Computed values

Calculations on MoIr2CuAl4 (P4mm) with HISS yield a density of states within about 0.2 eV of the Fermi energy of 0.175 states/eV per atom, a DOS spin polarization near E$_{F}$ of 20.84 % and a highest spin moment of any atom of 1.459 μ_B.
Calculations on Hf2TiSe4Te2 (P3m1) with DFT (PBEsol) yield a density of states within about 0.2 eV of the Fermi energy of 0.263 states/eV per atom.
Calculations on trigonal Sc$_{2}$Cu$_{3}$Zn (P$\bar{3}$m1) with DFT (PBEsol) yield a density of states within about 0.2 eV of the Fermi energy of 0.612 states/eV per atom, a G$_{Hill}$ of 26.76 GPa, a Young's modulus E in the Hill approximation of 74.01 GPa, a stiffness matrix element C11 of 139.9 GPa, a stiffness matrix element C12 of 106.6 GPa and a stiffness matrix element C13 of 68.74 GPa.
With DFT (r2SCAN), we obtain for hexagonal HfNi$_{6}$Al (P$\bar{6}$m2) (at the lattice parameters of HfNi$_{6}$Sn) a density of states within about 0.2 eV of the Fermi energy of 1.000 states/eV per atom.
Calculations on cubic ZnPtSn (F$\bar{4}$3m) with DFT-LDA yield a density of states within about 0.2 eV of the Fermi energy of 0.370 states/eV per atom, an avg. Fermi velocity v$_{F}$ of 11.12 10⁵ m/s, a G$_{Hill}$ of 24.07 GPa, a Young's modulus E in the Hill approximation of 68.07 GPa, a stiffness matrix element C11 of 156.4 GPa and a stiffness matrix element C12 of 120.1 GPa.
With DFT (r2SCAN), we obtain for tetragonal Sc$_{2}$P (P4/nmm) (at the lattice parameters of Sc$_{2}$As) a density of states within about 0.2 eV of the Fermi energy of 0.777 states/eV per atom, a Drude plasma energy ħω_p averaged over directions of 3.007 eV, a free-carrier plasma energy in the ab plane of 3.569 eV, an intraband plasma energy for polarisation parallel to the c axis of 1.291 eV, a mean ρ$_{0}$ × λ over crystal directions of 17.20 10⁻¹⁶ Ω m² and a product of resistivity and electron mean free path in the ab plane of 12.26 10⁻¹⁶ Ω m².
With hybrid DFT (HSE06), we obtain for rhombohedral YTiN$_{2}$ (R$\bar{3}$m) (at the lattice parameters of YHfN$_{2}$) a density of states within about 0.2 eV of the Fermi energy of 0.295 states/eV per atom and an avg. Fermi velocity v$_{F}$ of 6.306 10⁵ m/s.
Calculations on rhombohedral PdNiSi$_{4}$ (R$\bar{3}$m) with OFR2 yield a density of states within about 0.2 eV of the Fermi energy of 0.329 states/eV per atom.
Calculations on tetragonal TiRuCuSn (I$\bar{4}$m2) with DFT-LDA yield a density of states within about 0.2 eV of the Fermi energy of 0.991 states/eV per atom and an avg. Fermi velocity v$_{F}$ of 1.735 10⁵ m/s.
Calculations on monoclinic AgIn$_{2}$NiBiSb (C2) (pressurized to 4 GPa) with DFT (PBEsol) yield a density of states within about 0.2 eV of the Fermi energy of 0.454 states/eV per atom.
Calculations on rhombohedral InY$_{4}$Zn$_{2}$Al (R$\bar{3}$m) with r2SCAN+D3(BJ) yield a density of states within about 0.2 eV of the Fermi energy of 0.555 states/eV per atom.
Calculations on monoclinic PtSeTe (C2/m) with DFT (PBEsol) yield a density of states within about 0.2 eV of the Fermi energy of 0.389 states/eV per atom.
With TM, we obtain for hexagonal Os$_{2}$N (P6$_{3}$/mmc) a density of states within about 0.2 eV of the Fermi energy of 0.656 states/eV per atom.
Calculations on tetragonal Ba$_{2}$IrO$_{4}$ (I4/mmm) (-0.5% (110) biaxial strain) with LAK yield a density of states within about 0.2 eV of the Fermi energy of 0.502 states/eV per atom.
With DFT (r2SCAN), we obtain for tetragonal Pt$_{5}$Ag (P4/mmm) a density of states within about 0.2 eV of the Fermi energy of 1.340 states/eV per atom.
With hybrid DFT (HSE06), we obtain for orthorhombic HfNb$_{5}$Pd$_{2}$ (Immm) a density of states within about 0.2 eV of the Fermi energy of 0.815 states/eV per atom.
Calculations on A15 Fe (Pm$\bar{3}$n) with r2SCAN+rVV10 yield a density of states within about 0.2 eV of the Fermi energy of 0.759 states/eV per atom, a DOS spin polarization near E$_{F}$ of -66.89 % and a highest spin moment of any atom of 2.809 μ_B. When Fe (γ (fcc)) is measured, the ordered moment is 0.7 μB (for Fe, precipitates in fcc copper, 1.5-4.6 K, neutron diffraction).
Calculations on tetragonal ZrPd$_{3}$ (I4/mmm) with r2SCAN+SOC yield a density of states within about 0.2 eV of the Fermi energy of 0.343 states/eV per atom and an avg. Fermi velocity v$_{F}$ of 5.360 10⁵ m/s.
With SCAN+rVV10, we obtain for Pd5In (R32) a density of states within about 0.2 eV of the Fermi energy of 0.769 states/eV per atom.
Calculations on tetragonal BaRuCoAs$_{2}$ (I$\bar{4}$m2) with DFT (r2SCAN) yield a density of states within about 0.2 eV of the Fermi energy of 0.425 states/eV per atom, a Drude plasma energy ħω_p averaged over directions of 3.188 eV, a free-carrier plasma energy in the ab plane of 3.567 eV, an intraband plasma energy for polarisation parallel to the c axis of 2.244 eV, a mean ρ$_{0}$ × λ over crystal directions of 21.66 10⁻¹⁶ Ω m² and a product of resistivity and electron mean free path in the ab plane of 17.49 10⁻¹⁶ Ω m².
With DFT-LDA, we obtain for HfTiC2 (Pmmn) (on the lattice of HfZrC2) a density of states within about 0.2 eV of the Fermi energy of 0.164 states/eV per atom.
With r2SCAN+rVV10, we obtain for tetragonal HfAlS (P4/nmm) a density of states within about 0.2 eV of the Fermi energy of 0.291 states/eV per atom.
Calculations on Ti2N2Se (P-3m1) with DFT (r2SCAN) yield a density of states within about 0.2 eV of the Fermi energy of 0.125 states/eV per atom.
Calculations on hexagonal SrIr$_{3}$B$_{2}$ (P6/mmm) with SG4 yield a density of states within about 0.2 eV of the Fermi energy of 0.175 states/eV per atom, a G$_{Hill}$ of 140.1 GPa, a Young's modulus E in the Hill approximation of 352.2 GPa, a stiffness matrix element C11 of 419.6 GPa, a stiffness matrix element C12 of 151.7 GPa and a stiffness matrix element C13 of 136.5 GPa.
Calculations on orthorhombic Y$_{2}$IrSi (Amm2) (-2% [001] uniaxial strain) with DFT (PBEsol) yield a density of states within about 0.2 eV of the Fermi energy of 0.677 states/eV per atom, an avg. Fermi velocity v$_{F}$ of 3.254 10⁵ m/s, a strain energy E$_{s}$ of 2.063 meV/atom and a uniaxial stress (tension positive) of -1.525 GPa.
Calculations on cubic MgAuSb (F$\bar{4}$3m) (at the lattice parameters of MgPtSb) with WC yield a density of states within about 0.2 eV of the Fermi energy of 0.163 states/eV per atom and an avg. Fermi velocity v$_{F}$ of 6.744 10⁵ m/s.
Calculations on tetragonal Zr$_{2}$MoPd (P4/mmm) with revTPSS yield a density of states within about 0.2 eV of the Fermi energy of 0.655 states/eV per atom and an avg. Fermi velocity v$_{F}$ of 3.697 10⁵ m/s.
With PBEsol+SOC, we obtain for orthorhombic AuSbS (Pmn2$_{1}$) a density of states within about 0.2 eV of the Fermi energy of 0.225 states/eV per atom.
With r2SCAN+SOC, we obtain for BaLaCd2Zn2 (P-3m1) a density of states within about 0.2 eV of the Fermi energy of 0.857 states/eV per atom.
With rMS-RPBEl, we obtain for rhombohedral BaBiO$_{3}$ (R$\bar{3}$) (-1.6% [0001] uniaxial strain) a density of states within about 0.2 eV of the Fermi energy of 0.076 states/eV per atom, a strain energy E$_{s}$ of 1.830 meV/atom and a uniaxial stress (tension positive) of -1.959 GPa.
Calculations on SrPd7 (Fm-3m) with DFT (PBEsol) yield a density of states within about 0.2 eV of the Fermi energy of 1.395 states/eV per atom, a G$_{Hill}$ of 45.60 GPa, a Young's modulus E in the Hill approximation of 124.2 GPa, a stiffness matrix element C11 of 183.8 GPa, a stiffness matrix element C12 of 131.6 GPa and a stiffness matrix element C44 of 66.22 GPa.
Calculations on tetragonal Mn$_{2}$B (I4/mcm) (pressurized to 8 GPa) with DFT-LDA yield a density of states within about 0.2 eV of the Fermi energy of 0.742 states/eV per atom.